DFT results

Crystal; Case; Theory; Remark; Result
gas-phase oxygen transfer NbCp(CO)3 + N2O → NbOCp(CO)3 + N2; -; transition-state theory with Eckart tunneling on ωB97M-V//ωB97X-D3(BJ); "this method missed its lab check on rates; overstated, as the saddle lies below the reactants; a far lower saddle may exist"; "log10 k at 100 °C (high-pressure limit, k in cm³ molecule⁻¹ s⁻¹) -9.4; log10 k at 200 °C (high-pressure limit, k in cm³ molecule⁻¹ s⁻¹) -9.5; log10 k at 300 °C (high-pressure limit, k in cm³ molecule⁻¹ s⁻¹) -9.7; log10 k at 400 °C (high-pressure limit, k in cm³ molecule⁻¹ s⁻¹) -10.0"
a-GaZnO (Ga:Zn = 1:2); "Zn atom (bonded to 5 O; 3.20 Å from the defect) at interstitial H (charge -1; as a hydroxyl; nearest metals Zn at 2.4 Å, Zn at 2.5 Å, Ga at 2.6 Å, Zn at 2.7 Å and Ga at 3.2 Å)"; r²SCAN; "not checked against measurements; a learned potential made the glass; the structure isn't a minimum in HSE06; metals trap two of the electrons, and in HSE06 such forms are almost never as stable as charge +1; includes a lasting rearrangement of the glass; without the cell's charged background, about 0.2 eV higher per unit of positive charge; with the core hole its sign may differ"; "Zn 1s binding energy shift in the initial-state approximation, relative to the Zn mean in the pristine film 0.11 eV; initial-state Zn 1s core-level shift (CLS) from the same atom's binding energy in the pristine structure -0.08 eV"
a-In–Ga–Zn–O with cation ratio In:Ga:Zn = 4:1:1; "In atom (neighbours O at 2.10, 2.13, 2.14 and 2.15 Å; H at 1.85 Å; nearest metal In at 3.15 Å; 1.85 Å from the defect) at an O vacancy with one H 2.5 Å away (charge -1; as H on metal; the missing O was bonded to 4 In; the metals nearest to the vacant site are In at 1.9 Å, In at 2.0 Å, In at 2.0 Å, In at 2.4 Å and In at 3.7 Å)"; r²SCAN; "not checked against measurements; a learned potential made the glass; the structure isn't a minimum in HSE06; it may ionize in a larger cell; metals trap two of the electrons, and in HSE06 such forms are almost never as stable as charge +1; includes a lasting rearrangement of the glass; without the cell's charged background, about 0.2 eV higher per unit of positive charge; with the core hole its sign may differ"; "In 1s binding energy shift in the initial-state approximation, relative to the In mean in the pristine film 0.34 eV; initial-state In 1s core-level shift (CLS) from the same atom's binding energy in the pristine structure 0.04 eV"
O vacancy near the interface of SiO2 on both polar faces of 4H-SiC; 5.2 Å into the amorphous SiO2 from interface 1, the Si face, (0001), of 4H-SiC against SiO2, total charge 0, reaction: Si-Si + a free H atom → Si• + H-Si, or a bridge of H; HSE; "one path at one site in one model; more than one step, with one saddle converged; not checked against measurements"; TS energy vs. the neutral site alone plus a free H atom 0.13 eV
SiH3CH3* → SiH2CH3* + H* on the Si-terminated NbSi2(10-12) surface with 7.8 CH3O/nm² preadsorbed; 1.53 nm² cell; harmonic transition-state theory on RPBE//rev-vdW-DF2; "the surface itself rearranges; an adsorbed state may be short-lived; the layer rearranges into a higher form than its reference, and a lower one may exist; the barrier may be far too high, as the top wasn't joined to the reactant; no saddle, as the path falls straight to the products; the reactant is unbound in this method, so this means little"; "log10 kf(200 °C) in s⁻¹ -11.9; log10 kf(300 °C) in s⁻¹ -8.1; log10 kf(400 °C) in s⁻¹ -5.3"
GeH4 oxidative addition at the iridium center of Ir(acac)(CO)2 yielding IrH(GeH3)(acac)(CO)2 in the gas phase; acac: acetylacetonate; transition-state theory with Eckart tunneling on PW6B95-D3(BJ)//ωB97X-D3(BJ); "the same calculation in ωB97M-V missed its lab check on rates; may be far slower at low pressure"; "log10 k at 100 °C (high-pressure limit, k in cm³ molecule⁻¹ s⁻¹) -24.1; log10 k at 200 °C (high-pressure limit, k in cm³ molecule⁻¹ s⁻¹) -21.8; log10 k at 300 °C (high-pressure limit, k in cm³ molecule⁻¹ s⁻¹) -20.3; log10 k at 400 °C (high-pressure limit, k in cm³ molecule⁻¹ s⁻¹) -19.2"
the product complex of the gas-phase ligand exchange NbF5 + In(CH3)3 → Nb(CH3)F4 + In(CH3)2F; singlet; PBE0-D3(BJ)//ωB97X-D3(BJ); not checked against measurements; 298 K enthalpy referenced to the isolated reactants -91.6 kJ mol⁻¹
non-crystalline HfO2 layer over a non-crystalline InGa3Zn2O8 underlayer; "added N atom (bonded to 2 Ga at 1.87 to 1.88 Å, 1 Zn at 2.02 Å and 1 In at 2.17 Å; 6.3 Å into the amorphous InGa3Zn2O8 from the interface) at N on O's site with added H (charge 0; 4.9 Å into the amorphous InGa3Zn2O8 from the interface) in a stack"; r2SCAN ΔSCF on HSE06 geometries; "atoms' shifts narrowly missed their lab check; one small model of the interface; includes a wider rearrangement of the stack"; N 1s core-electron binding energy (CEBE) relative to Ev of amorphous InGa3Zn2O8, after one-point calibration to experiment 395.24 eV
R3m-structured InGaZnO4 with 4.9×10²⁰ Zr atoms per cubic centimeter in place of 4% of its Zn atoms; crystal with Ga and Zn in separate layers, periodic array of neutral dopants, at the undoped r2SCAN lattice, no spin-orbit coupling; TASK on r2SCAN geometries; not checked against measurements; "EF − EC (rigid-band approximation, undoped host at the same electron concentration) 1.051 eV; density of states at EF with the host bands unperturbed and EF shifted to give the same electron concentration 1.7e+21 per eV per cm³"
clean AlSb(110); reaction GaCl(g) → GaCl* (adsorption of a growth species), 1.61 nm² cell; r2SCAN+rVV10; not checked against measurements; adsorption energy Ead (more negative means stronger binding) -1.71 eV
a single Ni adatom on Cu(111) under 3% of biaxial compression; -; transition-state theory on PBEsol with r2SCAN+rVV10's prefactor; "not checked against measurements; functionals disagree on its spin; only a scale, as the barrier is under 3 kT"; "per-path rate constant for hopping in the lowest-barrier direction at 25 °C 5.8e+11 s⁻¹; per-path rate constant for hopping in the lowest-barrier direction at 100 °C 7.6e+11 s⁻¹; per-path rate constant for hopping in the lowest-barrier direction at 250 °C 1e+12 s⁻¹; per-path rate constant for hopping in the lowest-barrier direction at 400 °C 1.2e+12 s⁻¹"
alpha-cristobalite SiO2 (101) surface carrying 4.9 × 10¹⁴ single silanols/cm²; band of the O-H stretch of weakly hydrogen-bonded OH bonded to Si (one mode per cell) at the reacting site after the step O-SiMe3* + Sn(NMe2)4 → O-Sn(NMe2)3* + SiMe3(NMe2) (earlier: SiMe3(NMe2) binds at O-H and loses NMe2 as HNMe2), 1.6 nm² cell; r2SCAN+rVV10; "such values missed their lab check in r2SCAN+rVV10; the product may have lower forms; rough for a hydrogen-bonded group"; anharmonic wavenumber estimated from a Morse potential 3504 cm-1
reaction Ni(EtCp)2(g) + 2/3 Si3H8(g) → NiSi2(s) + EtCpH(g) + cyclo[C(CHCH3)CHCHCHCH](g) + 8/3 H2(g); EtCpH: 1-ethylcyclopentadiene; RPBE//rev-vdW-DF2; this method missed its lab check, putting depositions too far uphill; "electronic reaction energy ΔEr -1.12 eV; Gibbs reaction energy at 200 °C, all gases at 1 bar each -2.93 eV; Gibbs reaction energy at 300 °C, all gases at 1 bar each -3.26 eV; Gibbs reaction energy at 400 °C, all gases at 1 bar each -3.60 eV"
c-[CH2CH2CHCHCH2CHCHCH]* + O* → c-[CCHCH2CH2CHCHCH2CH]* + OH* on Pt(111); -; r2SCAN+rVV10//rev-vdW-DF2; not checked against measurements; ΔEr (each adsorbed species calculated separately) 0.09 eV
homogeneous gas reaction in which MoI4 and SiH2Cl2 swap ligands to yield MoHI3 and SiHCl2I; -; PBE0-D3(BJ)//ωB97X-D3(BJ); not checked against measurements; ΔrH(298 K) 54.4 kJ mol⁻¹
the gas-phase ligand exchange Rh(EtCp)(CO)2 + AlCl3 → RhCl(CO)2 + Al(EtCp)Cl2; -; ωB97M-V//ωB97X-D3(BJ); not checked against measurements; enthalpy of the singlet transition state for step 1 of 2 relative to the separated reactants at 298 K 14.0 kJ mol⁻¹